Simulation summary

[r²SCAN ΔSCF] In-Ga-Zn oxide (amorphous, 1:3:6 metal atomic ratio), undefected (remark: such values missed their lab check; a learned potential made the glass): change in the mean binding-energy difference O 1s less Ga 2p (relative to crystalline β-Ga2O3, mean over 8 quenched samples) = -0.20 eV, change in the mean binding-energy difference O 1s less Ga 2p (relative to crystalline β-Ga2O3, lowest of 8 quenched samples) = -0.28 eV, change in the mean binding-energy difference O 1s less Ga 2p (relative to crystalline β-Ga2O3, highest of 8 quenched samples) = -0.13 eV, scatter (1σ) of the change in the mean binding-energy difference O 1s less Ga 2p (over 8 quenched samples) = 0.05 eV, change in the mean binding-energy difference O 1s less In 3d (relative to crystalline In2O3, mean over 8 quenched samples) = 0.24 eV, change in the mean binding-energy difference O 1s less In 3d (relative to crystalline In2O3, lowest of 8 quenched samples) = 0.07 eV